According to r2SCAN, Ag₂BiGaS₄ (space group No. 31) has a shortest Ga–S bond length of 2.25 angstrom, a shortest Ag–S bond length of 2.54 angstrom and a shortest Bi–S bond length of 2.60 angstrom.